First-principles data

Calculations on Al16MgO64Si16Sr7 [P1, no. 1] (NSP calculation) with DFT-r2SCAN yield a heat of formation of -3.23 eV atom⁻¹.
As measured, CaAl2O4 (P21/c) has a formation enthalpy of -560 kcal/mol (298 K). With DFT-r2SCAN, we obtain for CaAl2O4 [Pna21] a heat of formation of -3.31 eV atom⁻¹.
With DFT-r2SCAN, we obtain for Ca5CdO6 [C2/m, no. 12] a heat of formation of -2.90 eV atom⁻¹.
With r2SCAN+U, we obtain for Li4V5O10 [P1] a heat of formation of -2.45 eV atom⁻¹.
With DFT-r2SCAN, we obtain for MgCuGa [Amm2] a heat of formation of -0.18 eV atom⁻¹.
Calculations on YTi15S32 [R-3m] with r2SCANh yield a heat of formation of -1.53 eV atom⁻¹.
With DFT-r2SCAN, we obtain for TaW [Fd-3m] a heat of formation of -0.07 eV atom⁻¹.
Calculations on C2Ta2V [R-3m, no. 166] with DFT-PBEsol yield a heat of formation of -0.60 eV atom⁻¹.
With r2SCAN+rVV10, we obtain for HfSnO3 [Amm2] a heat of formation of -2.72 eV atom⁻¹.
Experiment gives AsS (β, realgar) a formation enthalpy of -31 kJ/mol (298.15 K). Calculations on AsS [Pbcn, no. 60] with r2SCAN+D4 yield a heat of formation of -0.14 eV atom⁻¹.
Calculations on NiScSi [Pnma, no. 62] with r2SCAN+rVV10 yield a heat of formation of -0.92 eV atom⁻¹.
Calculations on AuBa24Mo7O48 [P-1, no. 2] with DFT-r2SCAN yield a heat of formation of -2.69 eV atom⁻¹.
Calculations on HfInNTi [P-3m1, no. 164] with r2SCAN+rVV10 yield a heat of formation of -1.21 eV atom⁻¹.
With r2SCAN+rVV10, we obtain for Ba3Lu4O9 [R32, no. 155] a heat of formation of -3.54 eV atom⁻¹.
Calculations on K16S16Se8Si7Sn [Cm, no. 8] with r2SCAN+rVV10 yield a heat of formation of -1.23 eV atom⁻¹.
With DFT-r2SCAN, we obtain for Y2AlSi2 [Immm] a heat of formation of -0.78 eV atom⁻¹.